Mg2NiIn8 in P4/mmm, neutral Va_Mg center, 33-atom host supercell
functional: r²SCAN
density of states within about 0.4 eV of the Fermi energy: 0.392 states/eV per atom

Mo3VS6Se2 in Imm2, As substituting for Se, 1 in 4
functional: LDA
density of states within about 0.4 eV of the Fermi energy: 0.470 states/eV per atom

Pt2CuZn in R-3m, neutral Va_Cu center, 36-atom host supercell
functional: HSE06
density of states within about 0.4 eV of the Fermi energy: 0.382 states/eV per atom

Ti3CuPt2 in P4/mmm
functional: PBEsol
density of states within about 0.4 eV of the Fermi energy: 1.090 states/eV per atom
Hill shear modulus: 75.22 GPa
Hill-averaged Young's modulus: 199.2 GPa
stiffness matrix element C11: 283.4 GPa
stiffness matrix element C12: 123.0 GPa
stiffness matrix element C13: 154.8 GPa

YV4Fe8 in I4/mmm
functional: EV93
remark: doubtful
density of states within about 0.4 eV of the Fermi energy: 1.018 states/eV per atom
spin polarization P close to the Fermi level: -2.12 %
largest atomic spin magnetic moment: 1.779 μ_B

Heusler NbCo2Al in Fm-3m, Mg substituting for Co, 6.25% Mg
functional: PBEsol
density of states within about 0.4 eV of the Fermi energy: 0.550 states/eV per atom
spin polarization P close to the Fermi level: -1.72 %
total magnetization of the cell: 14.73 μ_B
largest atomic spin magnetic moment: 1.081 μ_B

LaYAgAl in F-43m
functional: optB88-vdW
density of states within about 0.4 eV of the Fermi energy: 0.927 states/eV per atom

BaSrCa2Cu in P2/m, K substituting for Ba, 1 in 6
functional: r²SCAN
density of states within about 0.4 eV of the Fermi energy: 0.941 states/eV per atom

Cu4Sn3Bi in Pmm2
functional: PBEsol
density of states within about 0.4 eV of the Fermi energy: 0.356 states/eV per atom

Ta2NiPd3Au2 in C222
functional: r²SCAN
density of states within about 0.4 eV of the Fermi energy: 0.599 states/eV per atom
Hill shear modulus: 68.78 GPa
Hill-averaged Young's modulus: 187.1 GPa
alloy formation enthalpy from the I4/mmm parent compounds TaPd2Au and TaNi2Au: 25.46 meV/atom
VRH Poisson's ratio: 0.360
polycrystalline longitudinal elastic wave velocity v_l: 4.524 km/s

LaCuGa6 in P4/mmm
functional: PBEsol
density of states within about 0.4 eV of the Fermi energy: 0.261 states/eV per atom

Hf4Ru7Si6 in Im-3m, neutral Va_Ru center (6-fold site), 34-atom host supercell
functional: HSE03
density of states within about 0.4 eV of the Fermi energy: 0.506 states/eV per atom

NiB4 in R-3m, Ga_B center (7-fold site), site fraction 1/52
functional: AM05
density of states within about 0.4 eV of the Fermi energy: 0.177 states/eV per atom

NbVB in I4/mmm, neutral Va_Nb center, 30-atom host supercell
functional: HSEsol
density of states within about 0.4 eV of the Fermi energy: 0.370 states/eV per atom

Hf2NbGe in P4/mmm, neutral Hf_Ge center, 32-atom host supercell
functional: optB88-vdW
density of states within about 0.4 eV of the Fermi energy: 0.795 states/eV per atom

LuPtSn in P31m
functional: r2SCAN+D3(BJ)-ATM+SOC
density of states within about 0.4 eV of the Fermi energy: 0.326 states/eV per atom